crystal  symmetry  case  functional  remark  ΔE_sub [eV]
tetragonal Al2NiNb  #119  Si-for-Al substitution (Si_{Al}) (site 2 of 2), 1 in every 18 substituted  DFT (PBE)  doubtful: it includes the strain energy of another functional's geometry  -0.16
orthorhombic AlGaInSb3  #25  Si-for-Sb substitution (Si_{Sb}) (site 4 of 6), 1 in every 12 substituted  MACE-MPA-0 (machine-learned potential)  -  1.01
Co2PtPdSi4  Pm  Ni substituting for Co (next to 2 Co, 2 Pt and 6 Si), 1 in 8  DFT (r2SCAN)  -  0.02
SnPtS3Se  Pm  Ti substituting for Sn, 1 in 4  DFT (LDA)  doubtful: it includes the strain energy of another functional's geometry  -2.11
monoclinic Pt3TiSi4  #6  Ge-for-Si substitution (Ge_{Si}) (site 2 of 4), 1 in every 16 substituted  r²SCAN+SOC  doubtful: it includes the strain energy of another functional's geometry  0.29
trigonal Ga2In2Se3Te  #156  Mn-for-In substitution (Mn_{In}) (site 1 of 2), 1 in every 8 substituted  PW91  doubtful: it includes the strain energy of another functional's geometry  0.86
tetragonal InAl3  #139  Cd-for-Al substitution (Cd_{Al}) (site 2 of 2), 1 in every 24 substituted  rev-vdW-DF2  -  0.09
GeSi2N4  Pm  Ce substituting for Si (site 1 of 4), 1 in 8  PW91  doubtful: it includes the strain energy of another functional's geometry  2.74
rhombohedral AlGa5As3Sb3  #146  Fe-for-Ga substitution (Fe_{Ga}) (site 3 of 3), 1 in every 10 substituted  DFT (PBE)  doubtful: it includes the strain energy of another functional's geometry  1.84
triclinic K5Te3  #2  As-for-Te substitution (As_{Te}) (10-fold site), 1 in every 12 substituted  DFT (PBE)  doubtful  2.27
triclinic Ge2BiSb3Te8  #1  Li-for-Ge substitution (Li_{Ge}) (site 2 of 2), 1 in every 4 substituted  PET-OMAD-S (machine-learned potential)  doubtful  -1.04
WSTe  P3m1  P substituting for Te (site 1 of 4), 1 in 12  DFT (PBE)  doubtful: it includes the strain energy of another functional's geometry  -0.22
HfO2  P42/nmc  Ta substituting for Hf, 1 in 8  DFT (PBE)  doubtful  3.70
orthorhombic NiTiSi2  #47  Zn-for-Ni substitution (Zn_{Ni}), 1 in every 8 substituted  PET-OMat-S (machine-learned potential)  -  0.84
trigonal Al4TeSe2S  #156  I-for-Se substitution (I_{Se}) (site 1 of 2), 1 in every 8 substituted  PBE+D3  doubtful: it includes the strain energy of another functional's geometry  1.17
gamma-copper iodide  #216  S-for-I substitution (S_{I}), 1 in every 16 substituted  MACE-MPA-0+D3(BJ) (machine-learned potential)  -  -0.03